At the DFT-LDA level, PdNiGe2 (Pmc21) (on the lattice of PdNiSi2) shows a DOS near EF (about ±0.2 eV) of 0.257 states/eV per atom.